Computed values

Within ωB97X-D3(BJ), gaseous VH2⁻ (quintet, anion of: vanadium dihydride) is found to have a central atom–ligand distance d(V–H) of 1.846 Å and a H–V–H interatomic angle of 180 °.